amorphous HfO2 with 6.7 OH per 100 Å² of surface, reaction [C4H10O3Si]H* + HfCl4 → [C4H10O3Si]HfCl3* + HCl at a full inhibitor layer of butyltrihydroxysilane (bound by Si(nBu)(OH)3 + OH* → SiC4H11O3* + H2O; 4.2 per nm²), less one molecule per cell,, in-plane cell area 1.19 nm² by HSE06-D3(BJ)//r2SCAN+rVV10 (remark: not checked against measurements; one patch of a glass that a learned potential made; the reference layer relaxed to a lower form) → reaction energy to the fully separated products, referenced to the separated reactants -0.26 eV
bare TiN(100), reaction LaCp3 → C15H14La* + H* (by C-H scission, on the surface's metal atoms; LaCp3 = tris(cyclopentadienyl)lanthanum) at a full inhibitor layer of aniline (bound by aniline → C6H6N* + ½ H2; 4.5 per nm²), less one molecule per cell,, 1.78 nm² cell by optB88-vdW//r2SCAN+rVV10 (remark: not checked against measurements; other bonds change too) → reaction energy to the adsorbed products, relative to the separated reactants -0.19 eV